| crystal | space group | theory | remark | ΔE_mix vs. Cmcm WO₃ and Cmcm MoO₃ [meV atom⁻¹] |
|---|---|---|---|---|
| ordered Mo₀.₅W₀.₅O₃ | Amm2 | DFT (r2SCAN) | doubtful: the cell and its end members may not have kept one structure | 2.445 |